DFT results

formula; space group; case; method; remark; E_vac − E_VBM [eV]
CsAgS3(110) surface; No. 15; 10.3 Å thick; PBEsol; doubtful: a label or description may not fit the structure that was computed; 4.85
CdSiSb2; I-42d; (110) surface, 9.0 Å film; SCAN; -; 4.84
SiP2; -; sheet; r2SCAN; -; 5.97
AgAlS2; R-3m; (11-20) surface, 12.3 Å film; HSE06; -; 6.47
Li2NbVSe4(11-20) surface; No. 187; 5.1 Å thick; HSE06; -; 4.66
CdMn2Br6; -; neutral Cd vacancy in a sheet, 36-atom cell; HSEsol; -; 7.05
Cs2CeCl6(111) surface; No. 225; 18.3 Å thick; LDA; -; 7.21
In4P3Sb; -; (11-20) film, about 11 Å thick ({110} on the underlying cubic axes); HSE06; -; 5.19
Ba2SnTe3; P-3m1; (11-20) surface, 4.8 Å film; HISS+SOC; -; 4.52
MgCdHgTe3(010) surface; No. 8; 6.9 Å thick; HSEsol; -; 5.79
InGaAsSb; Cm; (010) surface, 4.3 Å film; sX-LDA; -; 5.50
BaTlSb; P63mc; (10-10) surface, 12.6 Å film; PBEsol; -; 3.26
Cd2ZnS2Te(100) surface; No. 44; 8.3 Å thick; sX-LDA; -; 6.10
SrBiO2Br(110) surface; No. 11; 10.8 Å thick; PBEsol; -; 5.94
orthorhombic YInO3(100) surface; -; 5.8 Å thick; r2SCAN; -; 5.88
Cd2HgS2Se(010) surface; No. 44; 8.4 Å thick; HSE06; -; 6.11
YAlCO(11-20) surface; No. 186; 6.9 Å thick; r2SCAN; -; 3.53
SrGaAlSe4(100) surface; No. 125; 15.3 Å thick; r2SCAN+D3(BJ)-ATM; -; 6.34
LaVO4(001) surface; No. 88; 5.9 Å thick; LDA; -; 7.13
Ba2MgSeO6; Fm-3m; (110) surface, 11.2 Å film; LDA; -; 5.64
Ga3AlPAs3; P3m1; (11-20) surface, 9.9 Å film; r2SCAN+D4; -; 5.52
Al3BNP3(010) surface; No. 8; 8.7 Å thick; HSE12; -; 5.80
ZrS2; -; nanosheet; HISS; -; 7.57
YNbO4(010) surface; No. 13; 16.2 Å thick; BLYP; -; 6.71